First-principles data

formula, space group, functional, migration energy of interstitial hydrogen [eV]
hexagonal perovskite Ba₅Ta₄O₁₅, -, "r²SCAN (on a learned potential's structures, which DFT didn't relax again where its forces were small, with any size correction from that potential's own relaxations)", 0.55
Y₂CrO₆, I4̄2m, "r²SCAN (on a learned potential's structures, which DFT didn't relax again where its forces were small, with any size correction from that potential's own relaxations)", 0.31